## Mo/W(211) (single adatom)
r2SCAN+rVV10 results
remark: this method missed its lab check on metal adatoms; the program warned about an electronic state; the slab's magnetism may be an artefact
ΔE_ads from the free atom (negative = exothermic): -5.563 eV

## HCl on clean Si(111)-(2×2) with adatoms and rest atoms, 0.65 intact molecules per nm²
RPA@PBEsol//r2SCAN+rVV10 results
remark: not checked against measurements; at best metastable, as a reacted form is lower in r2SCAN+rVV10
E_ads (negative for stable adsorption): -0.15 eV

## (100)-oriented NiO with a clean surface, etch step CF4(g) → CF3 (on 1 Ni and 1 O) + F (on 1 Ni) (CF4 breaking its C-F bond), surface area of 1.38 nm² per cell
HSE06-D3(BJ)//r2SCAN+rVV10 results
remark: not checked against measurements; its electronic state is in doubt; no Hubbard U
energy barrier from the adsorbed state: 3.50 eV
energy of the TS referenced to the separated reactants: 3.30 eV
Eb,rev: 3.34 eV
overall barrier height, max(Ej − Ei) for state j after state i: 3.56 eV

## Si DB with three Si nearest neighbours near the interface of Si(001)/SiO2/HfO2, 0.6 Å into the Si from interface 4, the lower (001) face of Si against SiO2, total charge 0, reaction: Si• + H2 → Si-H + H
r²SCAN results
remark: one path at one site in one model; the released atom ends up bonded, not free; an end point may not be fully relaxed; the same calculation in HSE06 missed its lab check
energy of the initial state with respect to the neutral dangling bond plus free H2: 0.28 eV
ΔE_rxn (separated reactants → separated products): 1.35 eV

## amorphous SiO2 with 4.1 OH groups/nm², C atom (in a molecule with no bond to the surface; bonded to 3 H and N; one of 4 alike) of intact adsorbed Zr(NEtMe)4, adsorption density 0.69 nm⁻²
r2SCAN+rVV10 results
remark: one small patch, and a learned potential made the glass; the surface is metastable, as it has a lower form; at best metastable, as a reacted form is lower
shortest C–H bond: 1.09 Å
longest C-H bond distance: 1.10 Å
bonded C–N distance: 1.47 Å
vertical position with respect to the top non-H surface atom prior to adsorption: 1.9 Å

## N-doped amorphous In-Zn-O (one N_O, In:Zn = 1:5), O site originally coordinated by three Zn at 1.96, 1.98 and 2.00 Å and one In at 2.23 Å
DD-PBE0 results
remark: a learned potential made the glass; not checked against measurements, and a related check on crystals missed; one site in one model
transition level (+1/-1) below Ec: 1.06 eV
transition level (+1/-1) above Ev: 1.61 eV

## Si dangling bond with mixed back-bonding (two O, one Si) near SiO2-covered Si(001), model 2, 0.9 Å into the amorphous SiO2 from interface 1, total charge +1, reaction: Si-H → bare Si + H in a nearby bond
r2SCAN + transition-state theory with a kT/h prefactor results
remark: one path at one site in one model; the same calculation in HSE06 missed its lab check
zero-point-corrected log10 of the reverse reaction rate in s⁻¹ at 125 °C: 7.3
zero-point-corrected log10 of the reverse reaction rate in s⁻¹ at 400 °C: 9.8

## amorphous In-Ga oxide (In:Ga = 1:5), O atom (bonded to 3 Ga; 2.38 Å from the defect) at interstitial H (charge +1; as a hydroxyl; nearest metals Ga at 2.3 Å, Ga at 2.4 Å, Ga at 2.5 Å, Ga at 2.8 Å and Ga at 3.4 Å)
HSE06 on r2SCAN geometries results
remark: such values missed their lab check; a learned potential made the glass; includes a lasting rearrangement of the glass
¹⁷O NMR quadrupolar coupling parameter C_Q: 5.25 MHz

## amorphous multicomponent oxide with In, Ga and Zn cations in a mole ratio of 1:3:6, Zn atom (bonded to 4 O; to 5 O without the defect; 3.89 Å from the defect) at an O vacancy holding one H (charge -1; as H on metal; the missing O was bonded to 1 Ga and 3 Zn; nearest metals Ga at 1.8 Å, Zn at 1.9 Å, Zn at 2.2 Å, Zn at 2.6 Å and Zn at 3.3 Å)
r²SCAN results
remark: such values missed their lab check; a learned potential made the glass; metals trap two of the electrons, and in HSE06 such forms are almost never as stable as charge +1
⁶⁷Zn quadrupolar coupling constant C_Q: -16.9 MHz
asymmetry ηQ of the quadrupole coupling tensor: 0.69

## the aqueous cleavage of the Al-O bond of [AlF2(H2O)3-OH2]⁺ by water, 3 further explicit waters, in pure water, water exchange
PBE0-D3(BJ)/SMD//B3LYP-D4 results
remark: this method missed its lab check; ωB97M-V's barriers on metals are below measured ones
Gibbs free energy of activation ΔG‡ at 25 °C for the greatest climb from the reactants or any previously reached minimum: 30.3 kJ/mol
common logarithm of the transition-state theory (TST) rate per bond per second in pure water at 25 °C: 7.5

## (0001) surface of ruthenium with every fcc hollow occupied by one hydrogen atom, N atom (in C10H31N5Ta, which has no bond to the surface; bonded to 2 C and Ta; N-C 1.44 to 1.45 Å, N-Ta 2.02 Å) of reacted Ta(NMe2)5 (turned into C10H31N5Ta (with H from the slab, with no bond to the surface)), adsorption density 0.99 nm⁻²
PBEsol ΔSCF on r2SCAN+rVV10 geometries results
remark: not checked against measurements; other products may be lower; the hole is probably overscreened in this small cell; a charge-transfer final state, so the main line may lie higher
N 1s core-level shift (CLS) referenced to the average of the distinct N sites bonded to 2 C and Ta in a free Ta(NMe2)5 molecule, with the adsorbate-free substrate's work function added: 1.53 eV

## amorphous SiBCN (hydrogen content 8 at.%, cell composition Si28B24N54C8H10), reaction B-N + NH3 → B-NH2 + H-N of one molecule with one B-N bond, for cleavage of one 1.46 Å bond selected for a low saddle-point energy, between the attacked B (bonded to 1 N, 2 C) and the leaving N (bonded to 1 B, 2 Si, at 98° and 130° to the bond)
transition-state theory on r2SCAN+rVV10 results
remark: not checked against measurements; the glass is a bond-switching model; this glass's gap and easiest reactions may be those of defects; may be several orders of magnitude too high; the attacked bond doesn't fully break; no tunnelling or back reaction
log10 rate coefficient (s⁻¹, molecule already at the bond, 25 °C): -5.5
common logarithm of the rate per bond in s⁻¹ at sorption equilibrium with 1 bar of gas at 25 °C: -5.5

## bare Mo(110) slab, reaction MoCl5 → MoCl4* + Cl* at a full inhibitor layer of 3-hexyne (bound by hexyne → C6H9* + ½ H2; 3.3 per nm²), less one molecule per cell,, cell footprint 1.54 nm², gas pressure set to 10 Pa
transition-state theory on rev-vdW-DF2//r2SCAN+rVV10 results
remark: not checked against measurements; an unconfirmed saddle; with estimated vibrations
Arrhenius activation energy of the surface reaction starting from the adsorbed state at 400 °C: 0.34 eV
log10 of the rate constant from the adsorbed state in s⁻¹ at 400 °C: 10.7
log10 of the forward rate per site in s⁻¹ at 400 °C, ignoring the reverse reaction: 4.1

## one added water molecule (whole or as two hydroxyls) in amorphous In-Zn oxide (In:Zn = 1:1), Fermi level at the conduction band minimum, against water vapour
HISS results
remark: a learned potential made the glass; not checked against measurements, and a related check on crystals missed; without dispersion
standard deviation over sites beside voids of the formation energy (charge 0, as two hydroxyls): 0.41 eV
standard deviation over sites beside voids of the formation energy (charge 0, as a whole molecule): 0.34 eV

## amorphous In-Zn oxide (In:Zn = 1:2), Zn atom (bonded to 4 O at 1.97 to 2.04 Å) (the lower in coupling of 2 such), defect-free, quenched sample 2
LAK on r2SCAN geometries results
remark: such values missed their lab check; a learned potential made the glass
⁶⁷Zn quadrupolar coupling constant C_Q: -10.6 MHz

## isolated neutral La–Tl atom pair, lowest-lying state found, measured from the free-atom dissociation limit
scalar-relativistic Hartree-Fock results
remark: not checked against measurements
interaction energy at a separation of 0.4 Å: 9516.9 eV
interaction energy at a separation of 0.45 Å: 6691.2 eV
interaction energy at a separation of 0.5 Å: 4862.4 eV
interaction energy at a separation of 0.6 Å: 2698.4 eV
interaction energy at a separation of 0.7 Å: 1568.0 eV
interaction energy at a separation of 0.8 Å: 960.4 eV

## gaseous WF(NH2), name: amidofluorotungsten
r2SCAN-D4//ωB97X-D3(BJ) results
remark: not checked against measurements; a ground state's spin is unsure
vertical ionization energy: 7.18 eV
adiabatic IE: 7.03 eV
EA_v: 0.34 eV
adiabatic electron affinity: 0.88 eV

## β-gallia, Mo_Ga, at the 4i position with 4 O nearest neighbours at 1.85 Å on average
HSE06 results
remark: a further charge may be stable
highest stable charge q: 3 e
lowest stable charge state: 0.00 e

## Cu (Fm-3m), solute W on the (111) surface, unreconstructed, with the A step (close-packed, with a square microfacet), on the vicinal (557) surface with terraces 12.4 Å wide, one W per 7.6 Å of step, with W in place of a step-edge Cu atom
PBEsol results
remark: converged only to about 0.04 eV
work function minus that of the bare surface: 0.08 eV

## Cl on O's site in amorphous In-Ga-Zn oxide (In:Ga:Zn = 1:2:1), at an O site originally bonded to Ga at 1.95 Å, Ga at 1.98 Å, Zn at 2.03 Å, In at 2.16 Å
DD-PBE0 results
remark: a learned potential made the glass; not checked against measurements; one site in one model
reaction energy Er for occupying the vacant O site from ½Cl2 (charge state going from 0 to +1, electron chemical potential at the CBM, negative if downhill): -1.57 eV
reaction energy Er for occupying the vacant O site from ½Cl2 (charge state going from +2 to +1, electron chemical potential at the CBM, negative if downhill): -2.86 eV

## SiCl3N(C(CH3)(NCH3))(CH3)* on CoSi(100) (Co/Si termination)
rev-vdW-DF2 results
remark: this method missed its lab check; a lower, chelated state may have been missed
adsorption energy (negative values indicate binding): -1.27 eV
formation energy relative to CH4(g), NH3(g), SiH4(g), HCl(g) and H2(g): 0.19 eV

## orthorhombic hafnium zirconate (Cmmm), In_Hf, chemical potentials referenced to the elemental phases
rev-vdW-DF2 with HSE06 band edges results
remark: not checked against measurements
ΔHf (EF = E_VBM + Eg/2): 5.97 eV
most stable charge state with the Fermi level at midgap: -1 e

## cubic indium sesquioxide, nearest-neighbor Ti_In–O_i pair, charge 0, spin 1/2, on the In site with 6 O at a mean 2.19 Å, about C1 symmetry, nucleus: In with 6 O at 2.12 to 2.27 Å, 2.64 Å from the atom with the most spin
PBEsol on HSE06 geometries results
remark: this charge is never the stable one; the sign means little, as η is near 1
quadrupolar coupling constant CQ of ¹¹⁵In: 149 MHz

## Ir(acac)(CO)2/CH3OH thermal ALD process for Ir on Ir(211), doses: 10 Pa for 2 s then 100 Pa for 10 s, with 5 s purges, acac: acetylacetonate
a mean-field microkinetic model on rev-vdW-DF2 (worse than guessing on published processes) results
remark: this model missed its lab check; every site acts as a step edge in the model; the precursor already loosens a ligand as it lands; the model has no sink for the precursor's carbon, so any that stays limits growth; no growth of Ir, with solid C favoured; that may be false, as this functional puts deposition too far uphill
net Ir deposition per ALD cycle at 100 °C: 0.00 atoms/nm²
net Ir deposition per ALD cycle at 200 °C: 0.00 atoms/nm²
net Ir deposition per ALD cycle at 300 °C: 0.0058 atoms/nm²
net Ir deposition per ALD cycle at 400 °C: 0.037 atoms/nm²